{"compound": "SiAs4S8", "space_group": "No. 82", "method": "r²SCAN", "high-frequency dielectric constant ε_∞ (r2SCAN)": 5.37}
{"compound": "B4O3N2", "space_group": "No. 11", "method": "r²SCAN", "high-frequency dielectric constant ε_∞ (r2SCAN)": 3.12}
{"compound": "Sr2AuScO4", "space_group": "No. 140", "method": "r²SCAN", "high-frequency dielectric constant ε_∞ (r2SCAN)": 4.28}
{"compound": "Tl3LaS3", "space_group": "No. 148", "method": "r²SCAN", "high-frequency dielectric constant ε_∞ (r2SCAN)": 6.99}